Calculated properties

hydroxylated (0001) surface of α-quartz SiO2 with 9.7 geminal Si-OH groups per nm², etch step (*O)SiF3 + PF5(g) → *OPF4 + SiF4(g) (PF5 breaking the last Si-O back bond; once the site has reacted with 1 HF), computational cell spanning 1.44 nm² in the surface plane by RPBE//r²SCAN+rVV10 (remark: r2SCAN+rVV10 missed its lab check on barriers; includes a rearrangement after desorption; the saddle covers only part of the step) → overall barrier (largest rise from any state to a later one, desorption included) 4.88 eV
gas-phase reaction Al(triaz)3 → Al(triaz)2 + triaz, triaz: 1,3-diisopropyltriazenido by r²SCAN-D4//PBE0-D3(BJ) (remark: not checked against measurements) → bond dissociation enthalpy at 298 K 414.5 kJ/mol